## cubic Na₄BrCl₃ (Pm3̄m)
DFT-PBE results
remark: doubtful: it includes the strain energy of another functional's geometry
energy of mixing ΔE_mix (reference states: NaCl and NaBr, both in space group Fm3̄m): 9.436 meV atom⁻¹